Simulation summary

DFT-PBEsol predicts that monoclinic Na2CoGaO4 (space group C2/m) has a V/N of 9.8 Å3/atom.
DFT-PBEsol predicts that rhombohedral Bi3Sb (space group R3m) ((0001) plane strained biaxially by +1%) has a V/N of 33.6 Å3/atom.